Crystal	System	Theory	Remark	Oxygen-17 quadrupolar coupling C_Q [MHz]
amorphous InGaZnO4 (cooled at 270 K/ps)	O atom (bonded to 3 In and 1 Ga at 1.89 to 2.32 Å), defect-free, quenched sample 6	HSE06 on r2SCAN geometries	such values missed their lab check; a learned potential made the glass	-4.28